Q: What does transition-state theory on rev-vdW-DF2//r2SCAN+rVV10 (no better than guessing on published processes) give for the initial uptake of tetrakis(ethylmethylamido)hafnium with no inhibitor on clean Cu(111) vs. amorphous Al₂O₃ with 7.2 OH/nm² (precursor partial pressure 10 Pa) (remark: this method missed its lab check on sticking probabilities; first steps on ideal surfaces, not a film's selectivity; one patch of a glass that a learned potential made; the slab has a lower form; this approach missed its lab check on selectivity; uptake on Al2O3 may be too high; uptake on Cu(111) may be too high)?
A: The decadic logarithm of the uptake rate ratio r(Cu(111))/r(Al₂O₃) at 150 °C is 0.0, the decadic logarithm of the uptake rate ratio r(Cu(111))/r(Al₂O₃) at 250 °C is -0.4 and the decadic logarithm of the uptake rate ratio r(Cu(111))/r(Al₂O₃) at 350 °C is -1.5.